Calculated properties

According to r2SCAN, orthorhombic Pd5Rh (space group No. 65) has a density of states at the Fermi energy of 1.15 per eV per atom.